B3LYP-D4/C-PCM with no outer waters gives the dication [Co(C2H6O2)(H2O)4]²⁺ in water (octahedral, quartet, ligand bound by 2 alcohol OH, protonated at coordinated alcohol O ×2; ligand, in any protonation state: ethylene glycol) a shortest bond length from Co to the ligand's alcohol OH of 2.132 Å, a longest bond length from Co to the ligand's alcohol OH of 2.144 Å, a distance from Co to the nearest coordinated water oxygen of 2.105 Å and a longest Co–O(H2O) bond of 2.114 Å.